At the DFT (LDA) level, Sn substituting for In in NaAg2InCl6 (space group R3) (1 in 4) shows a total magnetization of the cell of 0.954 μ_B and a maximum site-projected spin moment of 0.332 μ_B. According to hybrid DFT (HSE06), In substituting for Hg in MgHgZnSe3 (space group P3m1) (1 in 4) (remark: doubtful: it includes the strain energy of another functional's geometry) has a substitution energy E_sub of 0.2 eV. At the hybrid DFT (HSE06) level, neutral antisite P on the Ga sublattice (site 4 of 5) in AlGa5PSb5 (space group P1) (24-atom host supercell) shows a calculated electronic gap between occupied and empty levels of 0.000 eV. According to DFT-PBEsol, a neutral Rb vacancy in Rb2NaRhBr6 (space group P-3m1) (30-atom cell) has a total magnetization of the cell of 1 μ_B and a maximum site-projected spin moment of 0.207 μ_B.